DFT results

Within r²SCAN+rVV10 with HSE06 band edges, Pd2B(010) (Pnnm)/GeSe(100) (Pnma) (remark: this method failed a lab check: a barrier's change between two metals on one substrate) is found to have an electron barrier of 0.49 eV and a hole barrier of 0.84 eV.

Fm-3m Cu(100) on Pm-3m LaAlO3(100) was studied in r²SCAN+rVV10 with HSE06 band edges (remark: this method failed a lab check: a barrier's change between two metals on one substrate), where its electron barrier equals 1.60 eV and its hole barrier equals 3.27 eV.

Ru(0001) on top of AlN(10−10) was studied in r²SCAN+rVV10 with HSE06 band edges, where its electron barrier equals 3.25 eV.

an Au3In contact to c-BN(001) was studied in r²SCAN with HSE06 band edges (remark: this method failed its lab check), where its electron barrier equals 3.04 eV and its hole barrier equals 2.75 eV.